Calculated properties

CaAg2CrF8 (P2/m) by r2SCAN+U → 4d orbital population per Ag atom (occupied states) 9.6, barycentre of the filled part of the Ag 4d band referenced to the valence band edge E$_{v}$ -1.84 eV, 3d orbital population per Cr atom (occupied states) 3.8, barycentre of the filled part of the Cr 3d band referenced to the valence band edge E$_{v}$ -2.50 eV, 2p orbital population per F atom (occupied states) 5.7, barycentre of the filled part of the F 2p band referenced to the valence band edge E$_{v}$ -4.05 eV
Am2(CN2)Cl2 (C2/m) by r2SCAN → 2p orbital population per N atom (occupied states) 3.8, barycentre of the filled part of the N 2p band referenced to the valence band edge E$_{v}$ -6.17 eV, 3p orbital population per Cl atom (occupied states) 5.3, barycentre of the filled part of the Cl 3p band referenced to the valence band edge E$_{v}$ -5.92 eV
Sc$_{6}$FeAg$_{2}$ (Amm2, no. 38) by r2SCAN → volume per atom 21.2 Å^3/atom
SrPuH2Cl8 (C2/m) by r2SCAN+rVV10 → effective mass of holes at an angle of 9° to [101] 5.0 mₑ, effective mass of holes at an angle of 3° to [10−1] 11 mₑ, b-axis hole effective mass 15 mₑ
Ta6Co16Ge7 (Fm-3m) by r2SCAN → net magnetic moment μ 0.00 μB per atom
vanadium diantimonide (VSb$_{2}$) (Fddd, no. 70) by r2SCAN → mean Bader charge on vanadium atoms 0.82 e, mean Bader charge on antimony atoms -0.41 e
LiTl2SrBr5 (Cmc21) by r2SCAN+rVV10 shifted to the HSE06 gap → direct absorption onset at α = 1 μm⁻¹ 4.01 eV, computed E$_{onset}$ − E$_{g}$ 0.19 eV, direct absorption onset at α = 10 μm⁻¹ 4.55 eV, α$_{direct}$ at λ = 589 nm 0.00 per μm, ideal PCE at 0.5 μm absorber thickness (direct transitions only) 0.1 %
GdCm(PO$_{4}$)$_{2}$ (I-4m2, no. 119) by r2SCAN → volume per atom 12.7 Å^3/atom
Pd$_{3}$Pt$_{4}$Zn (C2/m, no. 12) by r2SCAN → avg. Bader vol. (Pd) 14.5 Å^3, avg. Bader vol. (Pt) 16.3 Å^3, avg. Bader vol. (Zn) 10.5 Å^3
Gd$_{3}$(SeO$_{3}$)$_{4}$F (P6$_{3}$mc, no. 186) by r2SCAN → B/G ratio 1.73, longitudinal elastic wave velocity (v$_{l}$) 4.31 km s⁻¹, S-wave velocity V$_{S}$ 2.46 km s⁻¹, v$_{m}$ 2.74 km s⁻¹, Debye temp. 321 K, minimum lattice contribution to the thermal conductivity 0.80 W/m·K
RbCmS$_{2}$ (P6$_{3}$/mmc, no. 194) by r2SCAN+rVV10 → Cm–S nearest-neighbor distance 2.82 Å, shortest Rb–S bond length 3.32 Å
Sc$_{2}$Cr$_{2}$O$_{7}$ (C2/m, no. 12) by r2SCAN+U → incompressibility 157 GPa